{"compound": "Ta4Bi", "space_group": "P4/nmm", "method": "r2SCAN", "G-modulus [GPa]": 26, "tensile modulus [GPa]": 71}
{"compound": "MgHg2Cd8ReS12", "space_group": "P1", "method": "r2SCAN+rVV10", "G-modulus [GPa]": 13, "tensile modulus [GPa]": 37}
{"compound": "ζ-Fe2N-type tungsten hemicarbide", "method": "r2SCAN", "G-modulus [GPa]": 176, "tensile modulus [GPa]": 453, "measured": "W2C (β): Young's modulus 420 GPa"}
{"compound": "In4SbAsP2", "space_group": "I-4", "method": "r2SCAN+rVV10", "G-modulus [GPa]": 29, "tensile modulus [GPa]": 75}
{"compound": "V2SnCS2", "space_group": "P-3m1", "method": "PBEsol", "G-modulus [GPa]": 36, "tensile modulus [GPa]": 99}
{"compound": "Al4Hf12C9", "space_group": "P-31m", "method": "r2SCAN", "G-modulus [GPa]": 102, "tensile modulus [GPa]": 256}
{"compound": "L12 Ag3Mg", "method": "r2SCAN", "G-modulus [GPa]": 24, "tensile modulus [GPa]": 67}
{"compound": "InV2C", "space_group": "P63/mmc", "method": "r2SCAN", "G-modulus [GPa]": 113, "tensile modulus [GPa]": 276}
{"compound": "Sn3Pd5Sr", "space_group": "Cmcm", "method": "r2SCAN+rVV10", "G-modulus [GPa]": 15, "tensile modulus [GPa]": 42}
{"compound": "PdLiF6", "space_group": "R-3", "method": "r2SCAN+rVV10", "G-modulus [GPa]": 24, "tensile modulus [GPa]": 58}
{"compound": "AlNaSi", "space_group": "P4/nmm", "method": "r2SCAN+rVV10", "G-modulus [GPa]": 28, "tensile modulus [GPa]": 70}
{"compound": "Co2ScAl3O8", "space_group": "P21", "method": "r2SCAN+U", "G-modulus [GPa]": 93, "tensile modulus [GPa]": 241}
{"compound": "AlZnCu", "space_group": "F-43m", "method": "r2SCAN", "G-modulus [GPa]": 30.9, "tensile modulus [GPa]": 84}
{"compound": "C4H4I2", "space_group": "P-1", "method": "r2SCAN+rVV10", "G-modulus [GPa]": 5, "tensile modulus [GPa]": 13}
{"compound": "NbTaHfC3", "space_group": "C2/m", "method": "r2SCAN", "G-modulus [GPa]": 218, "tensile modulus [GPa]": 526}
{"compound": "HfRe2", "space_group": "P63/mmc", "method": "r2SCAN", "G-modulus [GPa]": 79, "tensile modulus [GPa]": 216}
{"compound": "Ta4C5", "space_group": "I4/m", "method": "r2SCAN", "G-modulus [GPa]": 173, "tensile modulus [GPa]": 427}
{"compound": "IrBa4O7", "space_group": "P-1", "method": "r2SCAN", "G-modulus [GPa]": 20, "tensile modulus [GPa]": 56}
{"compound": "VAuO4", "space_group": "C2/c", "method": "r2SCAN", "G-modulus [GPa]": 18, "tensile modulus [GPa]": 43}
{"compound": "PdMg2O4", "space_group": "Imma", "method": "r2SCAN", "G-modulus [GPa]": 64, "tensile modulus [GPa]": 168}
{"compound": "Hf5Lu7K6CsO24", "space_group": "P1", "method": "r2SCAN", "G-modulus [GPa]": 29, "tensile modulus [GPa]": 77}
{"compound": "Y2Ti3O9", "space_group": "Pnma", "method": "r2SCAN", "G-modulus [GPa]": 70, "tensile modulus [GPa]": 181}
{"compound": "Sn13Ru4Ba3", "space_group": "Pm-3n", "method": "r2SCAN", "G-modulus [GPa]": 34, "tensile modulus [GPa]": 89}
{"compound": "Na12CaO7", "space_group": "R-3", "method": "r2SCAN+rVV10", "G-modulus [GPa]": 25, "tensile modulus [GPa]": 62}
{"compound": "Cs5As3O10", "space_group": "C2/c", "method": "r2SCAN+rVV10", "G-modulus [GPa]": 11, "tensile modulus [GPa]": 29}
{"compound": "NiAs-type platinum monobismuthide", "space_group": "P63/mmc", "method": "r2SCAN", "G-modulus [GPa]": 32, "tensile modulus [GPa]": 89}
{"compound": "Th3PaC4", "space_group": "R-3m", "method": "r2SCAN+rVV10", "G-modulus [GPa]": 76, "tensile modulus [GPa]": 194}
{"compound": "Sc3SbSe6", "space_group": "C2/m", "method": "r2SCAN+rVV10", "G-modulus [GPa]": 33, "tensile modulus [GPa]": 81}
{"compound": "La5AsSe4", "space_group": "I4/mmm", "method": "r2SCAN+rVV10", "G-modulus [GPa]": 38, "tensile modulus [GPa]": 98}
{"compound": "SnCaTeO6", "space_group": "P312", "method": "r2SCAN+rVV10", "G-modulus [GPa]": 57, "tensile modulus [GPa]": 145}
{"compound": "SnOs2Sc4Ba2Ge", "space_group": "Pmma", "method": "r2SCAN", "G-modulus [GPa]": 32, "tensile modulus [GPa]": 79}
{"compound": "Ca4Ba3H12BrCl", "space_group": "I4mm", "method": "r2SCAN", "G-modulus [GPa]": 23, "tensile modulus [GPa]": 56}